Simulation summary

amorphous In-Ga-Zn oxide (In:Ga:Zn = 5:1:3), Zn atom (bonded to 4 O at 1.88 to 2.27 Å), defect-free, quenched sample 2 by LAK on r2SCAN geometries (remark: such values missed their lab check; a learned potential made the glass) -> zinc-67 quadrupolar coupling C_Q 42.3 MHz
the reaction SiH2Cl* → SiH2* + Cl* on Ni/Si-terminated NiSi(010) (axes b < a < c) by harmonic transition-state theory on r2SCAN+rVV10//rev-vdW-DF2 (remark: the same calculation in rev-vdW-DF2 missed its lab check on barriers) -> log10 of the forward rate constant in s⁻¹ at 200 °C 12.1, log10 of the forward rate constant in s⁻¹ at 300 °C 12.1, log10 of the forward rate constant in s⁻¹ at 400 °C 12.1, common logarithm of the rate constant of the back reaction in s⁻¹ per site, at 300 °C and unit coverages 4.2
hydroxylated ZrO2(-111) in the monoclinic phase, with 4.5 bridging OH/nm², reaction MoCl5 → MoCl4* + Cl*, surface cell area 1.33 nm², p = 10 Pa by transition-state theory on rev-vdW-DF2//r2SCAN+rVV10 (remark: this method missed its lab check on sticking probabilities; an unconfirmed saddle; includes a rearrangement of the surface; other bonds change too; the saddle may be that of another motion; with estimated vibrations) -> activation energy for reaction out of the adsorbed state from the Arrhenius equation at 250 °C 0.35 eV, common logarithm of the forward reaction rate coefficient (per second, from the adsorbed state) at 250 °C 9.6, lg(rf / s⁻¹) per site, reverse reaction excluded, T = 250 °C 4.1
In-site Na in free-standing InSe single layer by r2SCAN+rVV10 (remark: such values missed their lab check) -> (-2/-1) level relative to the valence band maximum 2.07 eV, (-2/-1) level's depth below the conduction band minimum 0.00 eV, (-1/-2) charge transition level relative to the vacuum level -4.20 eV